First-principles data

When a (010) slab of beta-PtI2 (t_film = 17.0 Å) is calculated with PET-OMAD-S (machine-learned potential), the surface energy is 0.44 J/m2.
When a (11-20) slab of NiAs-type BiNi (P63/mmc, hexagonal) (t_film = 6.2 Å) is calculated with DFT-PBEsol, the surface energy is 1.01 J/m2.
We ran DFT-PBE on the (10-11) surface of trigonal Te (P3221) (11.6 Å film) (remark: doubtful: it includes the strain energy of another functional's geometry) and found that its surface energy is 0.24 J/m2.
We ran DFT-PBE on a (11-20) slab of In2CO (R3m, rhombohedral) (t_film = 9.2 Å) and found that its surface energy is 0.88 J/m2.